DFT results

According to r²SCAN, the (20-23) face of InHf<sub>2</sub>N [P6<sub>3</sub>/mmc, #194] has a specific surface energy of 1.66 J/m^2.

According to r2SCAN+rVV10, the (001) face of příbramite (CuSbSe<sub>2</sub>) has a specific surface energy of 0.30 J/m^2.

At the r²SCAN level, the (321) surface of Sc3TaOs4 [Im-3m] shows a specific surface energy of 2.69 J/m^2.

According to r²SCAN, the (100) face of RhBiTe [P2<sub>1</sub>3, #198] has a specific surface energy of 0.74 J/m^2.